{"compound": "SnCdZnO3", "space_group": "P-3m1", "method": "SevenNet-l3i5 (machine-learned potential)", "V/N [Å3/atom]": 13}
{"compound": "Zr8Fe3Ni", "space_group": "P422", "method": "HSEsol", "V/N [Å3/atom]": 18}